Computed values

When interstitial Ge diffusion in ZnTe (zinc-blende, neutral charge state) is calculated with RPA+ on HSE06's orbitals (remark: The lowest form's or the saddle's largest moves, in the smaller cell and then in HSE06, add up to over 0.8 Å, so HSE06's value is less sure; this method missed its lab check), the barrier to long-range migration in 3D is 0.46 eV.
We ran RPA+ on HSE06's orbitals on diffusion of the S_O-V_O complex in HfSiO4 (zircon-type, neutral charge state) (remark: At the highest saddle the closed shell isn't the lowest electronic state; this method missed its lab check) and found that its barrier to long-range migration in 3D is 4.32 eV.
When interstitial Sb diffusion in ZnS (zinc-blende, 1+ charge state) is calculated with CCSD(T) embedded in RPA+ (remark: this method missed its lab check), the barrier to long-range migration in 3D is 0.77 eV.
We ran DFT-HSE06 on interstitial vanadium diffusion in BAs [F-43m, #216] (zinc-blende, 1+ charge state, unpaired electrons: 2) and found that its E_mig for 3D diffusion is 2.48 eV.
When interstitial F diffusion in BN (hexagonal, 1- charge state) is calculated with CCSD(T) embedded in RPA+ (remark: this method missed its lab check), the E_mig (within the (0 0 1) plane) is 0.49 eV.
We ran DFT-HSE06 on interstitial Ag diffusion in HfO2 (polar orthorhombic, 1+ charge state) (remark: this method missed its lab check) and found that its migration energy along the [0 0 1] direction is 1.27 eV.
We ran DFT-HSE06 on interstitial Ge diffusion in ZnSe (zinc-blende, neutral charge state) (remark: this method missed its lab check) and found that its barrier to long-range migration in 3D is 0.55 eV.
When Mo migration by the interstitial mechanism in Al2O3 [R-3c] (corundum, charge +3, unpaired electrons: 3) is calculated with DFT-r2SCAN (remark: 1 of the search's elastic bands or relaxations gave no result, which could hide a lower path), the migration energy along [0 0 1] is 3.73 eV and the 3D migration energy E_m (upper bound) is 4.14 eV.
We ran RPA+ on HSE06's orbitals on B migration by the interstitial mechanism in Ge (diamond-cubic, charge +1) (remark: The program warned of gap_may_close) and found that its barrier to long-range migration in 3D is 0.42 eV.
We ran RPA+ on HSE06's orbitals on interstitial Ag diffusion in La2O3 (hexagonal, 1+ charge state) (remark: this method missed its lab check) and found that its E_mig (within the (0 0 1) plane) is 1.05 eV.
When interstitial P diffusion in ZrSiO4 [I4_1/amd, #141] (zircon-type, 5+ charge state) is calculated with DFT-HSE06 (remark: r2SCAN's barrier changed by -0.30 eV from the smaller supercell to the larger, so it may not be converged in the cell's size; In r2SCAN a form with the displaced host atom further from the guest, or the host further rearranged, lies up to 0.6 eV below the lowest compact form), the migration energy along [0 0 1] is 1.48 eV.
We ran DFT-r2SCAN on interstitial Co diffusion in CaF2 (fluorite-type, 1+ charge state, unpaired electrons: 2) (remark: this method missed its lab check) and found that its barrier to long-range migration in 3D is 1.79 eV.